{"compound": "Mo₃NbS₄Se₄", "space_group": "P6̄m2", "method": "vdW-DF2", "formation energy from the elements [eV atom⁻¹]": -0.77}
{"compound": "MgPtPd₂ intermetallic", "space_group": "P4/mmm", "system": "Zn on the Pd site (ZnPd), substitution level 1/16", "method": "r²SCAN", "average DOS within approximately ±0.4 eV of the Fermi level [states/eV per atom]": 0.707}
{"compound": "Nb₃TeCl₇", "space_group": "P3̄m1", "system": "2D sheet, 2 layers thick", "method": "LDA", "remark": "doubtful: the result may have an error that comes from the set-up or the analysis", "average electron effective mass [m_e]": 1.95}
{"compound": "neptunium ruthenium silicide NpRu₂Si₂", "space_group": "I4/mmm", "system": "(100) face, 4.1 Å thick layer", "method": "v2-sregTM", "work function [eV]": 4.57}
{"compound": "MgTm intermetallic", "space_group": "Pm3̄m", "system": "(110) face, 5.4 Å thick layer", "method": "PBEsol+SOC", "average DOS within approximately ±0.2 eV of the Fermi level [states/eV per atom]": 5.034, "largest local spin magnetic moment μ_spin [Bohr magnetons]": 1.044, "largest absolute orbital contribution to an atom's magnetic moment [Bohr magnetons]": 2.019}
{"compound": "strontium cobalt ruthenium germanide SrCoRuGe₂", "space_group": "I4̄m2", "system": "(100) face, 8.2 Å thick layer", "method": "TM", "ionisation energy [eV]": 4.09}
{"compound": "MAX-phase GaMo₂C", "system": "Pd on the Ga site (PdGa), substitution level 1/8", "method": "HSE", "substitutional energy [eV]": 0.23}
{"compound": "TiPt₂Al intermetallic", "system": "slab model of the (110) surface, ~8 Å thick, outermost Al replaced by Ga", "method": "r²SCAN", "average DOS within approximately ±0.2 eV of the Fermi level [states/eV per atom]": 0.612, "degree of spin polarisation around E_F [%]": 2.62, "largest local spin magnetic moment μ_spin [Bohr magnetons]": 0.959}
{"compound": "Sc2Co3Ga", "space_group": "P63/mmc", "system": "(10-10) surface, 8.6 Å film", "method": "r²SCAN", "magnetization M [μB/atom]": 0.67}
{"compound": "Zr3Au2Al", "space_group": "Fd-3m", "system": "Sc substituting for Zr, 1 in 12", "method": "r²SCAN", "length of lattice vector a [Å]": 12.36, "mean distance between the dopant and its 14 nearest neighbours [Å]": 3.196, "change in cell volume per atom [%]": -0.076}
{"compound": "Cu₂Al₃ intermetallic", "space_group": "P3̄m1", "system": "Mg on the Al site (MgAl) (11-fold site), substitution level 1/18", "method": "PET-OMAD-S (machine-learned potential)", "substitutional energy [eV]": -0.09}
{"compound": "Sc₂Au₂Zn₃ intermetallic", "space_group": "C2/m", "system": "neutral Zn self-interstitial (Znᵢ), 28-atom supercell, referenced to the pure elements", "method": "r2SCAN+SOC", "remark": "doubtful: it includes the strain energy of another functional's geometry", "defect formation energy [eV]": 0.71}